Computed values

With r2SCAN meta-GGA, we obtain for tetragonal Cs$_{2}$MgH$_{4}$ in I4/mmm an E$_{f}$ of -0.33 eV atom⁻¹.
With r2SCAN meta-GGA, we obtain for black dioptase (CuSiO3) in R-3 an E$_{f}$ of -2.07 eV atom⁻¹.
Calculations on cubic Sr$_{2}$MnTiO$_{6}$ in Fm$\bar{3}$m with r2SCAN+U yield an E$_{f}$ of -3.01 eV atom⁻¹.
With r2SCAN meta-GGA, we obtain for TlBS2 in R-3m an E$_{f}$ of -0.55 eV atom⁻¹.
With r2SCAN+rVV10, we obtain for trigonal SiAs$_{4}$Te$_{7}$ in P$\bar{3}$m1 an E$_{f}$ of 0.04 eV atom⁻¹.
Calculations on orthorhombic BaTm$_{2}$O$_{4}$ in Pnma with r2SCAN meta-GGA yield an E$_{f}$ of -3.68 eV atom⁻¹.
With r2SCAN meta-GGA, we obtain for monoclinic LaBiO$_{4}$ in P2$_{1}$/c an E$_{f}$ of -2.17 eV atom⁻¹.
Calculations on rhombohedral Nb$_{5}$Al$_{2}$C$_{3}$ in R$\bar{3}$m with r2SCAN meta-GGA yield an E$_{f}$ of -0.62 eV atom⁻¹.
With r2SCAN meta-GGA, we obtain for CuFe2InSe4 in I-42m an E$_{f}$ of -0.43 eV atom⁻¹.
Calculations on BaSr2V2O8 in R-3m with r2SCAN meta-GGA yield an E$_{f}$ of -3.13 eV atom⁻¹.
With r2SCAN meta-GGA, we obtain for Rb2Ti6O13 in C2/m an E$_{f}$ of -3.19 eV atom⁻¹.
With r2SCAN meta-GGA, we obtain for monazite-type bismuth arsenate an E$_{f}$ of -1.43 eV atom⁻¹. In the lab, BiAsO4 (phase not stated) shows a formation enthalpy of -795.21 kJ/mol (298.15 K).